[r2SCAN] CdAl4P4Se (space group R3m): hole eff. mass (directional harmonic avg.) = 0.483 m_e
[rev-vdW-DF2] Se (space group C2/c, #15), -0.5% biaxial strain parallel to (001): hole eff. mass (directional harmonic avg.) = 0.897 m_e, ΔE vs. the undeformed cell = 0.203 meV/atom, direction-averaged in-plane stress σip (positive for tension) = -0.157 GPa [experiment: unstrained Se (trigonal, P3121): hole mass 1.4 m_e (density-of-states)]
[mTASK] GaAlS2Se (space group Cmc21, #36), +1.6% biaxial strain parallel to (010): hole eff. mass (directional harmonic avg.) = 0.953 m_e
[MN12-SX] hexagonal GeO2 (remark: doubtful): hole eff. mass (directional harmonic avg.) = 2.573 m_e